With N12, we obtain for tetragonal K2GaH5 (space group P4/mmm) an average electron effective mass of 0.42 m0.

Calculations on tetragonal KLiO (space group P4/nmm) with DFT-PBEsol yield an average electron effective mass of 0.50 m0.

Calculations on tetragonal BeLi2Br4 (space group I-42m) with hybrid DFT (HSE06) yield an average electron effective mass of 0.38 m0.

Calculations on tetragonal Cu2FeSiS4 (space group I-42m) with DFT (r2SCAN) (remark: not the ground state) yield an average electron effective mass of 1.99 m0.

Calculations on BaGeF4 (space group Amm2) with DFT (r2SCAN) yield an average electron effective mass of 0.66 m0.

Calculations on trigonal RbMgInCl6 (space group P312) with DFT (r2SCAN) yield an average electron effective mass of 0.82 m0.

With N12, we obtain for cubic LiNbOsSi (space group F-43m) (remark: doubtful: the gap is so narrow that the bands may be inverted) an average electron effective mass of 0.32 m0.

With DFT-PBEsol, we obtain for ScGaSe2O6F2 (space group Pm) an average electron effective mass of 0.75 m0.

Calculations on La2O2Te (space group P-3m1) with DFT (r2SCAN) yield an average electron effective mass of 0.71 m0.

With r²SCAN+rVV10, we obtain for tetragonal Cd2BeS2Te (space group I-4m2) an average electron effective mass of 0.17 m0.

Calculations on tetragonal SnHg2ZnTe4 (space group P-4m2) with HISS+SOC yield an average electron effective mass of 0.18 m0.

With SG4, we obtain for tetragonal CdHg2BeTe4 (space group I-4) an average electron effective mass of 0.05 m0.

Calculations on rhombohedral KZn2BSe3Cl2 (space group R32) with r²SCAN+D3(BJ)-ATM yield an average electron effective mass of 1.36 m0.

Calculations on triclinic AuSbS2 (space group P-1) with DFT (r2SCAN) yield an average electron effective mass of 0.38 m0.

Calculations on KRbNa2Cd2Te4 (space group C222) with DFT-PBEsol yield an average electron effective mass of 0.14 m0.

Calculations on MgHg2Zn2S5 (space group Imm2) with MVS yield an average electron effective mass of 0.22 m0.

With DFT (LDA), we obtain for W2MoS5Se (space group Cm) (remark: doubtful) an average electron effective mass of 0.62 m0.

With rSCAN, we obtain for Zn2HfTiN4 (space group P2/m) an average electron effective mass of 0.73 m0.

With DFT (LDA), we obtain for Lu2Ge2O7 (space group C2/m) an average electron effective mass of 0.39 m0.

With TASK, we obtain for BeHg2Zn2Se5 (space group I-4m2) an average electron effective mass of 0.13 m0.

Calculations on rhombohedral Rb3NbSe3Te (space group R3m) with DFT (r2SCAN) yield an average electron effective mass of 1.21 m0.

Calculations on monoclinic Sr2ZnPBi (space group P2_1/m) with optB88-vdW (remark: doubtful: the gap is so narrow that the bands may be inverted) yield an average electron effective mass of 0.06 m0.

With DFT (r2SCAN), we obtain for triclinic LiAgIn2Se3S (space group P1) an average electron effective mass of 0.17 m0.

With EV93, we obtain for orthorhombic CdSb2 (space group Pna2_1) an average electron effective mass of 0.14 m0.